Au3Sn2 in Fdd2, (100) surface, 8.6 Å film by OFR2 => work function 4.42 eV
AuCaGaIn(110) surface in Cmc2₁, #36, film thickness 8.3 Å by r2SCAN => mean distance to the nearest neighbour 2.762 Å, distance between the film's outermost nuclei 7.397 Å, shortest distance between two atoms 2.644 Å
kagome-staircase nickel orthovanadate, point defect N_O (site 2 of 3), on 1 of 16 sublattice sites by r2SCAN => substitution energy 4.33 eV
Ag₉Cu in P4/mmm, #123 by HSEsol => density of states within about 0.2 eV of the Fermi level 0.237 states/eV per atom
Co₂PrSi₂(100) surface in I4/mmm, #139, film thickness 3.9 Å by r2SCAN (remark: doubtful: it includes the strain energy of another functional's geometry) => surface energy 2.03 J/m2
ordered Ta₀.₂₅Nb₀.₇₅Co₂ in P3m1, #156, neutral point defect Co_Nb (next to 12 Co, 3 Nb and 1 Ta), calculated in a cell of 36 atoms by MS-PBEl => density of states within about 0.4 eV of the Fermi level 1.190 states/eV per atom, spin polarisation near the Fermi level -8.94 %, net spin moment of the cell 33.38 μB, largest spin moment on one atom 1.632 μB
AgO₄Ru in I4₁/a, #88 by PBEsol => formation energy -0.60 eV/atom
Si₄Y₃Zn₂ in C2/m, #12 by optB88-vdW (remark: doubtful: it includes the strain energy of another functional's geometry) => formation energy -0.64 eV/atom
FH₂La in P6₃mc, #186 by r2SCAN => energy of mixing from LaF3 and LaH3 in the P63/mmc structure 30.73 meV/atom
TaS2 in R-3m, In substituting for Ta, 25% In by OFR2 => density of states within about 0.4 eV of the Fermi level 0.364 states/eV per atom
CaF₆InV in P312, #149, neutral point defect Caᵢ, 27-atom supercell, referenced to the pure elements by HSE06 (remark: doubtful: it includes the strain energy of another functional's geometry) => formation energy -2.89 eV
Al₂As₃In in Cmc2₁, #36, neutral point defect V_As (next to 3 Al and 1 In), calculated in a cell of 36 atoms by MS0 => net spin moment of the cell 0.999 μB, largest spin moment on one atom 0.060 μB
Br₆CaCsIn in P312, #149 by r2SCAN => volume 41.2 Å³/atom
Al₂La₃ in P4/mbm, #127, point defect Ca_La (6-fold site), on 1 of 18 sublattice sites by r2SCAN => lattice constant a 8.127 Å, lattice constant c 4.765 Å, mean distance from the doped site to its 6 nearest neighbours 3.387 Å, change in volume per atom -0.327 %
Ge₂NiYZn in I-4m2, #119 by r2SCAN => density of states within about 0.2 eV of the Fermi level 0.222 states/eV per atom
FeNiTe, point defect Co_Fe in a sheet, on 1 of 8 sublattice sites by PBEsol => work function 4.00 eV
K2VBr6 in Fm-3m, (111) surface, 5.9 Å film by r2SCAN (remark: doubtful: the run may have ended in a false, metastable or unconverged electronic or spin state) => density of states within about 0.2 eV of the Fermi level 0.541 states/eV per atom, spin polarisation near the Fermi level 99.95 %
Ag₃As₂Cs₂Rb in R-3m, #166 by r2SCAN => elastic Debye temperature 113.0 K
Mn₂NPY(100) surface in Cmcm, #63, film thickness 7.1 Å by r2SCAN => mean distance to the nearest neighbour 2.078 Å, distance between the film's outermost nuclei 5.518 Å, shortest distance between two atoms 1.880 Å
Hf₅S₅Se₃Te₂ in Cm, #8, sheet, 1 ML by LDA (remark: doubtful) => ionization energy 5.18 eV
AuBa₂Cu(110) surface in Fm-3m, #225, film thickness 8.2 Å by PET-OMAD-S (machine-learned potential) => surface energy 0.40 J/m2
Bi₂Sc₆Zn in P-62m, #189 by PBEsol => formation energy -0.47 eV/atom
NbO₄V in C2/m, #12 by r2SCAN => volume 12.8 Å³/atom
SnY₆Zn₅ in Immm, #71, point defect Sc_Y (next to 1 Sn, 6 Y and 7 Zn), x_Sc = 8.33% by r2SCAN => lattice constant a 5.061 Å, lattice constant b 7.165 Å, lattice constant c 15.21 Å, mean distance from the doped site to its 14 nearest neighbours 3.238 Å, change in volume per atom -1.486 %
AuCaGa(100) surface in Imm2, #44, film thickness 9.0 Å by r2SCAN => mean distance to the nearest neighbour 2.741 Å, distance between the film's outermost nuclei 6.968 Å, shortest distance between two atoms 2.531 Å
Mg2AuAg, (110) film, about 9 Å thick, with Cd for the outermost Ag by PBEsol+SOC (remark: doubtful: the k-mesh, or the interpolation on it, may be too coarse) => work function 4.15 eV
MgZrRhIn in F-43m, Sc substituting for Zr, 1 in 16 by PET-MAD-S 1.6 (machine-learned potential) => substitution energy -0.43 eV
As₃Cu₄GeSr₂ in C222, #21, point defect Ca_Sr, on 1 of 6 sublattice sites by r2SCAN => substitution energy 0.15 eV
F₆PdRb(11-20) surface in R-3m, #166, film thickness 3.9 Å by HSE06 (remark: doubtful: the cells may be in different spin or electronic states, so their differences needn't come from the stated change) => density of states within about 0.2 eV of the Fermi level 0.457 states/eV per atom
Mn2Ge in P63/mmc, (10-10) surface, 7.1 Å film by PBEsol+DMFT => largest lasting moment of a d shell in the paramagnet 3.658 μB, largest instantaneous moment of a d shell 3.781 μB
HfSbY in P4/nmm, #129 by PBEsol => density of states within about 0.2 eV of the Fermi level 0.812 states/eV per atom, shear modulus (Hill average) 44.54 GPa, Young's modulus (Hill average) 115.3 GPa, elastic constant C11 125.3 GPa, elastic constant C12 85.43 GPa, elastic constant C13 61.88 GPa
Pd6Sn2P in P31m by r2SCAN => lattice constant a 6.969 Å, lattice constant c 3.443 Å